HSE06, of the electrons alone, at long wavelengths predicts that orthorhombic InNa5O4 (No. 59) has a birefringence of 0.037 and a refractive index of 1.646. r2SCAN, of the electrons alone, at long wavelengths predicts that wurtz-stannite CdCu2Se4Si has a birefringence of 0.077 and a refractive index of 2.854. r2SCANh, of the electrons alone, at long wavelengths predicts that zinc-blende gallium arsenide has a birefringence of 0.000 and a refractive index of 3.281. In the lab, it shows a refractive index of 3.5 (near infrared). PBE0, of the electrons alone, at long wavelengths gives tetragonal AgF4Y (No. 123) a birefringence of 0.004 and a refractive index of 1.557. r2SCAN0, of the electrons alone, at long wavelengths gives tetragonal Ba3O5Ti (No. 140) a birefringence of 0.019 and a refractive index of 1.889. HSE06, of the electrons alone, at long wavelengths gives monoclinic O14Sr5W3 (No. 9) a birefringence of 0.014 and a refractive index of 1.959. r2SCAN, of the electrons alone, at long wavelengths gives rhombohedral La4O12SnTi2 (No. 148) a birefringence of 0.149 and a refractive index of 2.251. r2SCAN, of the electrons alone, at long wavelengths gives rhombohedral O12Sc6Te (No. 148) a birefringence of 0.039 and a refractive index of 2.084. r2SCANh, of the electrons alone, at long wavelengths predicts that rhombohedral AuLuO2 (No. 166) has a birefringence of 0.149 and a refractive index of 2.262. r2SCAN0, of the electrons alone, at long wavelengths predicts that Ba2ZnO3 (C2/c) has a birefringence of 0.037 and a refractive index of 1.905. r2SCANh, of the electrons alone, at long wavelengths gives orthorhombic Al2GeO5 (No. 63) a birefringence of 0.063 and a refractive index of 1.757. HSEsol, of the electrons alone, at long wavelengths gives monoclinic ordered In0.25Al0.75Te (No. 8) a birefringence of 0.195 and a refractive index of 2.759.